First-principles data

Crystal  Space group  System  Functional  Remark  Result
Pd2PtSn  P4/mmm  -1.5% biaxial strain in the (001) plane  MS-B86bl  doubtful: the average over energy may be far from the value at the Fermi level itself, and can even change the other way  density of states within about 0.2 eV of the Fermi energy 0.306 states/eV per atom
Ba4FeCuO6  C2/m  -  r2SCAN  doubtful  directionally averaged hole effective mass (harmonic mean) 1.536 m_0
Rh3CuNi4  P4/mmm  on the lattice of Rh3CuAl4  MS1  -  net magnetization 0.39 Bohr magnetons per atom
Zn2HgBiI3  Pm  -  TASK  doubtful: the gap is so narrow that the bands may be inverted  directionally averaged hole effective mass (harmonic mean) 0.081 m_0
Sn5GeSi3C3  Cm  +2% biaxial strain in the (010) plane, other dimensions held  PBEsol  -  calculated electronic band gap 0.00 eV
orthorhombic B4P3N  Imm2, no. 44  +3% biaxial strain in the (010) plane  r2SCAN+rVV10  -  calculated minimum direct band gap 0.882 eV
cubic Nb2TaMo  Fm-3m, no. 225  -  PBEsol  -  density of states within about 0.2 eV of the Fermi energy 1.063 states/eV per atom; mean Fermi velocity ⟨vF⟩ 5.979 10⁵ m/s; polycrystalline shear modulus in the Voigt-Reuss-Hill approximation 50.10 GPa; polycrystalline Young's modulus (Hill) 139.3 GPa; elastic modulus C11 316.1 GPa; elastic modulus C12 158.5 GPa
tetragonal Ba2ScAgO4  P4/mmm, no. 123  -  SCAN+rVV10  -  volume 17.6 Å3/atom
orthorhombic ordered Hg0.5Cd0.5Se  Pmc21, no. 26  -  HSE06  -  calculated minimum direct band gap 0.669 eV
monoclinic SbS2  C2, no. 5  -  DSH  -  calculated minimum direct band gap 1.782 eV
orthorhombic Mg3ZrTi2Pd6  Immm, no. 71  -  HISS  -  density of states within about 0.4 eV of the Fermi energy 0.540 states/eV per atom
InGaS2  R3m  -  SevenNet-l3i5+D3(BJ) (machine-learned potential)  -  bulk elastic modulus 34 GPa